First-principles data

At the r2SCAN+rVV10 level, bismuth tellurobromide (BiTeBr) in Pnma shows a static dielectric constant of 29.8. At the r2SCAN+rVV10 level, NaAs4O6Br in C2/m shows a static dielectric constant of 14.2. At the HSE06 level, TiLuNa3O5 in P1 shows a static dielectric constant of 19.1. According to r2SCAN+rVV10, Cs3Ge3SbCl12 in R3m has a static dielectric constant of 10.7. At the r2SCAN level, AlAg2BS4 in I-4 shows a static dielectric constant of 8.5. At the r2SCAN+rVV10 level, SrRa2I6 in Immm shows a static dielectric constant of 7.9. At the r2SCAN level, bismuth metaphosphate (BiP3O9) in P21/c shows a static dielectric constant of 10.6. According to r2SCAN+rVV10, Ca(ClO2)2 in P-1 has a static dielectric constant of 8.4. At the r2SCAN level, Al2Lu2SrO7 in Ima2 shows a static dielectric constant of 9.7. At the r2SCAN+rVV10 level, SrBa2I6 in I4/mmm shows a static dielectric constant of 8.2. At the r2SCAN level, Rb3Lu2As3O12 in C2 shows a static dielectric constant of 9.7. At the r2SCAN+D4 level, CuSc(CN2)2 in R-3m shows a static dielectric constant of 10.0.